SiO2(101) (α-cristobalite, 4.9 single silanols/nm²), band of the Si-O stretch of OH bonded to Si (mixed with the bend of OH bonded to Si; motion of the slab's own bonds; the higher in wavenumber of 2 such; 2 modes per cell) at the reacting site before the step O-H* + Hf(MeCp)2Me(OMe) → O-Hf(MeCp)2Me* + MeOH, cell area 1.6 nm² by PBEsol → mean length of the stretching bonds 1.641 Å
β-Si3N4(0001) with 6.0 NH2 and 6.0 NH per nm², band of the N-H stretch of weakly hydrogen-bonded NH bonded to Hf and Si (one mode per cell) at the reacting site before the step N-Hf(NH2)(NMe2)2* + NH3 → N-Hf(NH2)2(NMe2)* + HNMe2 (earlier: Hf(NMe2)4 binds at N-H and loses NMe2 as HNMe2, then NH3 replaces the grafted group's NMe2 with NH2, releasing HNMe2), 1.5 nm² cell by PBEsol → mean length of the stretching bonds 1.024 Å
hydroxylated (-111) face of monoclinic-phase HfO2 with singly coordinated OH at 2.3 nm⁻² and bridging OH at 2.3 nm⁻², band of the O-H stretch of weakly hydrogen-bonded OH bonded to two Hf (one mode per cell) at the reacting site after the step O-H* + SiH3(NSi2H6) → O-SiH3* + disilazane, cell area 1.3 nm² by PBEsol (remark: the product may have lower forms) → mean length of the stretching bonds 0.989 Å